Calculated properties

compound, system, method, remark, ¹⁷O quadrupole coupling C_Q (eQV_zz/h) [MHz], quadrupolar asymmetry parameter η_Q
low-density a-InGaZnO4 (ρ = 5.53 g/cm³), "O atom (of a hydroxyl; neighbours In at 2.20 Å (which has 4 O), In at 2.38 Å (6 O), In at 2.50 Å (5 O); H at 0.982 Å; 0.98 Å from the defect) at interstitial H (charge -1; as a hydroxyl; nearest metals Ga at 2.4 Å, In at 2.6 Å, In at 2.8 Å, Ga at 2.8 Å and In at 2.8 Å)", r2SCAN, "such values missed their lab check; a learned potential made the glass; the structure isn't a minimum in HSE06; metals trap two of the electrons, and in HSE06 such forms are almost never as stable as charge +1; includes a lasting rearrangement of the glass", -5.00, 0.67